Computed values

We ran PET-MAD-S 1.6 (machine-learned potential) on Sc2PdAg (space group P4/mmm, No. 123) and found that its lowest Γ-point phonon frequency excluding acoustic modes (imaginary reported as negative) is 94.17 cm^-1. When Ni7PdAu6Al2 (space group C2, No. 5) is calculated with DFT-r2SCAN, the average volume per atom is 13.7 Å³/atom. When MnZnCr4S8 (space group F-43m, No. 216) is calculated with PBEsol+U, the largest atomic spin magnetic moment is 4.457 Bohr magnetons. We ran DFT (LDA) on the neutral Rh vacancy (4-fold site) in La2Rh3AuGa4 (space group P-4m2, No. 115) (30-atom cell) and found that its near-Fermi-level density of states (DOS, window half-width ≈ 0.4 eV) is 0.700 states/eV per atom. When Ca3Pd4Al4 (space group I-42m, No. 121) is calculated with rev-vdW-DF2, the near-Fermi-level density of states (DOS, window half-width ≈ 0.4 eV) is 0.480 states/eV per atom. We ran DFT-PBEsol on TaPd5Al4 (space group P4/mmm, No. 123) and found that its near-Fermi-level density of states (DOS, window half-width ≈ 0.2 eV) is 0.441 states/eV per atom, its Hill shear modulus is 66.31 GPa, its modulus of elasticity (Hill average) is 177.5 GPa, its elastic modulus C11 is 245.8 GPa, its elastic modulus C12 is 137.8 GPa and its elastic modulus C13 is 164.1 GPa. We ran r²SCAN+SOC on Ti5Nb3C2N6 (space group Pm, No. 6) and found that its near-Fermi-level density of states (DOS, window half-width ≈ 0.4 eV) is 0.385 states/eV per atom. When a (1 1 0)-oriented surface of Pd2GeSi (space group P4mm, No. 99) (4.8 Å film) is calculated with DFT-r2SCAN, the surface energy is 0.72 J m-2.